crystal, symmetry, system, measured, method, remark, result
stibnite Sb2S3, Pnma, "Er on Sb's site, on the 4c site with 5 S neighbours at a mean 2.70 Å", -, HSE06, a lower state may be missing; the carriers may be the host's own; 4f levels left out, transition level ε(+2/0) measured from the VBM 0.43 eV; transition level ε(+2/0) measured down from the CBM 1.40 eV; transition level ε(0/−2) measured from the VBM 1.48 eV; transition level ε(0/−2) measured down from the CBM 0.36 eV
rhombohedral BaO₃Ti, -, Si_{O} center, -, HSE06, an unsure finite-size correction; the host's gap is unsure, transition level ε(+6/+4) measured from the VBM 2.66 eV; transition level ε(+6/+4) measured down from the CBM 1.50 eV
zinc-blende GaAs, F-43m, "Be on Ga's site next to a vacancy of Ga, net spin 2 μB at charge -2 and 1 μB at charge -3", -, r2SCAN, the pair isn't bound at some charges; this method missed its lab check, transition level ε(−2/−3) measured from the VBM 0.53 eV; transition level ε(−2/−3) measured down from the CBM 0.43 eV
sapphire (Al₂O₃), -, "Re_{Al} center, μ_tot(q = +1) = 3 μB, μ_tot(q = 0) = 2 μB", -, r2SCAN, this method missed its lab check, transition level ε(+1/0) measured from the VBM 4.07 eV; transition level ε(+1/0) measured down from the CBM 3.08 eV
β-N₄Si₃, "P6₃/m, hexagonal", "O_{N}–Hᵢ, 3-fold Si-coordinated N site, mean distance 1.73 Å, total magnetic moment 0 μB for q = +2 and 1 μB for q = +1", -, HSE06, one charge is never the lowest (negative U); the pair isn't bound at some charges, transition level ε(+2/+1) measured from the VBM 4.08 eV; transition level ε(+2/+1) measured down from the CBM 1.69 eV
Si, -, "Sb_{Si}–Siᵢ, μ_tot(q = +1) = 0 μB, μ_tot(q = 0) = 1 μB, q = +1 in a metastable atomic configuration", -, r2SCAN, it has rearranged away from the named sites; one charge would lose its carrier to a band; this method missed its lab check, transition level ε(+1/0) measured from the VBM -0.04 eV; transition level ε(+1/0) measured down from the CBM 0.81 eV
β-Ga₂O₃, -, "Pb_{Ga} center, 6-fold O-coordinated Ga site, mean distance 2.00 Å, total magnetic moment 1 μB for q = 0 and 0 μB for q = -1", -, HISS, one charge is never the lowest (negative U); this method missed its lab check, transition level ε(0/−1) measured from the VBM 3.94 eV; transition level ε(0/−1) measured down from the CBM 1.45 eV
ordered Ga₀.₇₅Al₀.₂₅P, "P-43m, cubic", "Hf_{Al} center, chemically ordered alloy", -, r²SCAN with HSE06 band edges, "spin-orbit coupling matters here, and is left out; less sure for a partly filled d or f shell; this method missed its lab check", transition level ε(+1/0) measured from the VBM 1.68 eV; transition level ε(+1/0) measured down from the CBM 0.61 eV; transition level ε(0/−1) measured from the VBM 2.13 eV; transition level ε(0/−1) measured down from the CBM 0.16 eV
antimonselite (Sb₂Se₃), -, "Br_{Se} center, 4c Wyckoff site, 3 Sb neighbors, mean distance 2.76 Å", -, DD-RSH-CAM, a lower state may be missing; this method missed its lab check, transition level ε(+1/−1) measured from the VBM 1.20 eV; transition level ε(+1/−1) measured down from the CBM 0.17 eV
4H-CSi, -, "vanadium dopant on a Si site neighboring a H interstitial defect, Si_h site, net magnetic moment 2 μB at q = 0 and 1 μB at q = -1, not the lowest-energy form but a metastable one at q = 0", -, HSE06, -, transition level ε(0/−1) measured from the VBM 1.99 eV; transition level ε(0/−1) measured down from the CBM 1.16 eV
interstitial Ge atom in amorphous SiOC with 9% C and no H, -, "ground-state site in each structural model, averaged over models", -, r²SCAN+rVV10 on r²SCAN geometries, "not checked against measurements; the glass is a bond-switching model; a charge between them is left out, as it didn't stay on the guest", transition level ε(+2/0) measured from the VBM 1.95 eV
α-quartz GeO2, P3121, interstitial F, -, G0W0@r²SCAN + r²SCAN relaxation energies, a lower state may be missing; the host's gap may be too narrow; not converged with the cell's size; not checked against measurements, transition level ε(0/−1) measured from the VBM 2.32 eV
wurtzite ZnO, P63mc, "P on O's site, net spin 1 μB at charge 0 and 0 μB at charge -1", "ZnO (P63mc): defect level above the valence band 123 meV (for P, acceptor, photoluminescence), defect level above the valence band 127 meV, or 0.127 eV (for P, acceptor, photoluminescence)", HSE06, -, transition level ε(0/−1) measured from the VBM 1.79 eV; transition level ε(0/−1) measured down from the CBM 0.75 eV
SH on Se's site in free-standing monolayer 2H-MoSe2, -, -, -, dielectric-dependent range-separated hybrid r²SCAN, a charge is only barely stable; such values missed their lab check, transition level ε(0/−1) measured from the VBM 2.30 eV; transition level ε(0/−1) measured down from the CBM 0.14 eV; vacuum-referenced (0/-1) charge transition level -3.69 eV
c-BN, -, "Hᵢ center, μ_tot(q = 0) = 1 μB, μ_tot(q = -1) = 0 μB, q = 0 in a metastable atomic configuration", -, DD-r²SCAN, -, transition level ε(0/−1) measured from the VBM 4.20 eV; transition level ε(0/−1) measured down from the CBM 2.48 eV
bixbyite Dy₂O₃, -, Feᵢ center, -, r²SCAN with HSE06 band edges, a lower state may be missing; less sure for a partly filled d or f shell; the host's gap may be too narrow, transition level ε(+2/+1) measured from the VBM 2.86 eV; transition level ε(+2/+1) measured down from the CBM 2.59 eV; transition level ε(+1/0) measured from the VBM 4.52 eV; transition level ε(+1/0) measured down from the CBM 0.93 eV; transition level ε(0/−1) measured from the VBM 5.23 eV; transition level ε(0/−1) measured down from the CBM 0.22 eV
o-HfO₂, "Pca2₁, orthorhombic", "Oᵢ center, μ_tot(q = +1) = 1 μB, μ_tot(q = 0) = 0 μB", -, HSE06, one charge is never the lowest (negative U), transition level ε(+1/0) measured from the VBM 0.79 eV; transition level ε(+1/0) measured down from the CBM 5.30 eV
ferroelectric Bi₂O₉SrTa₂, -, Pdᵢ center, -, G0W0@r²SCAN + r²SCAN relaxation energies, a lower state may be missing; less sure for a partly filled d or f shell; a charge may not be stable; the host's gap is unsure; not converged with the cell's size; not checked against measurements, transition level ε(+4/+3) measured from the VBM 1.11 eV; transition level ε(+3/+2) measured from the VBM 1.14 eV; transition level ε(+2/+1) measured from the VBM 2.48 eV; transition level ε(+1/0) measured from the VBM 2.71 eV
rutile O₂Sn, -, "Ta_{Sn}–Va_{Sn}, ground-state structure at each charge state q", -, HSE06, not checked against measurements, transition level ε(−2/−3) measured from the VBM 2.10 eV; rate of change with pressure of E_T − E_V for the (-2/-3) level 8 meV/GPa; d[E_C − ε(-2/-3)]/dP 47 meV/GPa
ordered Ga₀.₂₅Al₀.₇₅P, "P-43m, cubic", "Niᵢ center, chemically ordered alloy", -, r²SCAN with HSE06 band edges, a lower state may be missing; less sure for a partly filled d or f shell, transition level ε(+1/0) measured from the VBM 0.70 eV; transition level ε(+1/0) measured down from the CBM 1.61 eV
3R-MoS2, R3m, Si on Mo's site, -, HSE06, -, transition level ε(0/−1) measured from the VBM 0.19 eV
ZnTe, F-43m, C on Zn's site, -, G0W0@r²SCAN + r²SCAN+rVV10 relaxation energies, "spin-orbit coupling matters here, and is left out; not converged with the cell's size; not checked against measurements", transition level ε(+1/0) measured from the VBM 0.69 eV
CN₄Si₂, "Aea2, orthorhombic", Pd_{C} center, -, DD-RSH-CAM, less sure for a partly filled d or f shell; the carriers may be the host's own; a charge may not be stable, transition level ε(+2/+1) measured from the VBM 1.28 eV; transition level ε(+2/+1) measured down from the CBM 6.18 eV; transition level ε(−2/−3) measured from the VBM 4.81 eV; transition level ε(−2/−3) measured down from the CBM 2.65 eV
isolated Si adatom on an unsupported InSe monolayer, -, -, -, r²SCAN+rVV10, the same atoms are lower as another defect; such values missed their lab check, transition level ε(+1/0) measured from the VBM 1.14 eV; transition level ε(+1/0) measured down from the CBM 0.93 eV; vacuum-referenced (+1/0) charge transition level -5.12 eV; transition level ε(0/−1) measured from the VBM 1.78 eV; transition level ε(0/−1) measured down from the CBM 0.29 eV; vacuum-referenced (0/-1) charge transition level -4.49 eV
ordered Mg₀.₂₅Zn₀.₇₅Se, "P-43m, cubic", "Pd_{Zn} center, chemically ordered alloy", -, HSE06, less sure for a partly filled d or f shell; the host's gap may be too narrow, transition level ε(+1/0) measured from the VBM 0.42 eV; transition level ε(+1/0) measured down from the CBM 2.22 eV; transition level ε(0/−1) measured from the VBM 1.40 eV; transition level ε(0/−1) measured down from the CBM 1.24 eV
monoclinic O₂Zr, "P2₁/c, monoclinic", "Ta_{Zr}–Va_{O}, ground-state structure at each charge state q", -, r2SCAN, not checked against measurements, transition level ε(0/−1) measured from the VBM 4.05 eV; rate of change with pressure of E_T − E_V for the (0/-1) level 6 meV/GPa; d[E_C − ε(0/-1)]/dP -5 meV/GPa
Al7BN8, Cm, "Nb on Al's site, an ordered alloy, on the 4b site with 4 N neighbours at a mean 1.90 Å", -, HSE06, less sure for a partly filled d or f shell; the host's gap may be too narrow, transition level ε(+2/+1) measured from the VBM 2.82 eV; transition level ε(+2/+1) measured down from the CBM 2.23 eV; transition level ε(+1/0) measured from the VBM 3.44 eV; transition level ε(+1/0) measured down from the CBM 1.61 eV; transition level ε(0/−1) measured from the VBM 4.13 eV; transition level ε(0/−1) measured down from the CBM 0.91 eV
diamond-cubic Ge, Fd-3m, "In on Ge's site next to In on Ge's site, net spin 0 μB at charge 0 and 1 μB at charge -1", -, HISS, the pair isn't bound at some charges; this method missed its lab check, transition level ε(0/−1) measured from the VBM 0.38 eV; transition level ε(0/−1) measured down from the CBM 0.68 eV
AlN, -, "Mg_{Al}–Hᵢ, μ_tot(q = 0) = 0 μB, μ_tot(q = -1) = 1 μB, q = -1 in a metastable atomic configuration", -, HISS, one charge is never the lowest (negative U); this method missed its lab check, transition level ε(0/−1) measured from the VBM 5.78 eV; transition level ε(0/−1) measured down from the CBM 0.84 eV
an extra Ti atom in porous organosilicate glass (SiCOH) with two methyl groups to three Si, -, mean over cells' lowest sites, -, r²SCAN+rVV10 on r²SCAN geometries, not checked against measurements; the glass is a bond-switching model, transition level ε(+2/+1) measured from the VBM 2.52 eV; transition level ε(+1/0) measured from the VBM 3.60 eV
GaN, -, "Mg_{Ga}–Va_{Ga}, μ_tot(q = +2) = 2 μB, μ_tot(q = +1) = 1 μB", -, r2SCAN, the same atoms are lower as another defect; one charge would lose its carrier to a band; this method missed its lab check, transition level ε(+2/+1) measured from the VBM -0.05 eV; transition level ε(+2/+1) measured down from the CBM 2.42 eV
ordered Hf₀.₅Zr₀.₅O₂, "Pc, monoclinic", "C_{O} center, O site, 2 Hf + 2 Zr neighbours at a mean 2.19 Å, net moment 1 μB at charge -1 and 0 μB at charge -2", -, r2SCAN, one charge is never the lowest (negative U); this method missed its lab check, transition level ε(−1/−2) measured from the VBM 2.22 eV; transition level ε(−1/−2) measured down from the CBM 2.25 eV